## HfSTe, two-dimensional structure, two layers, turned 180°, Te over S
PBE+D3(BJ) results
lattice parameter a: 3.749 Å
mean nearest-neighbour distance: 2.653 Å
out-of-plane distance between the outermost atoms: 10.09 Å
interlayer separation d (center to center): 6.860 Å

## tin disulfide (SnS₂), two-dimensional structure, two layers, parallel, S over S
PBE+D3(BJ) results
lattice parameter a: 3.654 Å
mean nearest-neighbour distance: 2.579 Å
out-of-plane distance between the outermost atoms: 9.562 Å
interlayer separation d (center to center): 6.593 Å

## lithium thiogallate (LiGaS₂) (space group P3̄m1, No. 164)
PBEsol results
lattice parameter a: 3.524 Å
unit-cell parameter c: 6.050 Å
crystal density: 3.592 g/cm^3
mean nearest-neighbour distance: 2.500 Å
average distance between S and its 6 nearest neighbours: 2.537 Å
measured: LiGaS2 (Pna21): density = 2.94 g/cm³ (calculated X-ray density)

## WSSe, two-dimensional structure, two layers, parallel, S over Se
PBE+D3(BJ) results
lattice parameter a: 3.219 Å
mean nearest-neighbour distance: 2.454 Å
out-of-plane distance between the outermost atoms: 10.10 Å
interlayer separation d (center to center): 6.840 Å